Simulation summary

CrB-type VB(1 3 0) in Cmcm | r2SCAN | E_surf 4.06 J/m²